We ran PBE+D3(BJ) on black As and found that its DOS near EF (about ±0.2 eV) is 0.085 states/eV per atom.

We ran PBE on FeNiB₂ [Pmn2₁] (remark: doubtful) and found that its DOS near EF (about ±0.2 eV) is 0.366 states/eV per atom.

When the (100) facet of WFeCo₂P₂ [Pmn2₁] (d_slab = 3.6 Å) is calculated with PBEsol, the DOS near EF (about ±0.2 eV) is 1.032 states/eV per atom, the spin polarisation near the Fermi level is -31.12 % and the maximum local spin moment is 2.152 μ_B.

We ran PBE+D3(BJ) on Lu [P6₃/mmc] and found that its DOS near EF (about ±0.2 eV) is 1.738 states/eV per atom and its mean Fermi velocity ⟨vF⟩ is 2.931 10⁵ m/s.

When the (100) facet of WGeSi [I4mm] (d_slab = 4.9 Å) is calculated with PBE, the DOS near EF (about ±0.2 eV) is 0.493 states/eV per atom.

When the (110) facet of bcc Cr (d_slab = 4.0 Å) is calculated with RPBE (remark: doubtful), the DOS near EF (about ±0.2 eV) is 1.246 states/eV per atom.

We ran LDA on the (101̄0) facet of CoNi₂Si₆ [P3̄m1] (d_slab = 9.8 Å) (remark: doubtful) and found that its DOS near EF (about ±0.2 eV) is 0.296 states/eV per atom.

We ran r2SCAN on TiAl₂ [Cmmm] and found that its DOS near EF (about ±0.2 eV) is 0.399 states/eV per atom.